Within r²SCAN+rVV10 shifted to the HSE06 gap, As2Na2Th (P-3m1, no. 164) is found to have a refractive index at long wavelengths of 3.01, an electronic permittivity of 9.06, a refractive index at 589 nm of 4.24, a birefringence at long wavelengths of 0.374, a birefringence at 589 nm of 0.948 and an onset of direct absorption at 1 per μm of 2.09 eV. ZnGa2S4 (P-42m) was studied in r²SCAN shifted to the HSE06 gap, where its refractive index at long wavelengths equals 2.34, its electronic permittivity equals 5.47, its refractive index at 589 nm equals 2.44, its birefringence at long wavelengths equals 0.016, its birefringence at 589 nm equals 0.017 and its Abbe number equals 18.